{"formula": "formation of cyclo[C(CH2CH3)CH2CH2CH2CH2CH2]* and H* from cyclo[CH(CH2CH3)CH2CH2CH2CH2CH2]* on the Ru(10-11) facet", "xc": "optB88-vdW//rev-vdW-DF2", "remark": "the same calculation in rev-vdW-DF2 missed its lab check", "activation barrier from the adsorbed reactant [eV]": 0.97, "energy of the transition state relative to the gas-phase reactant [eV]": -0.15}
{"formula": "elementary step *MoF → *Mo + *F on Mo(110)", "xc": "RPBE//rev-vdW-DF2", "activation barrier from the adsorbed reactant [eV]": 0.72}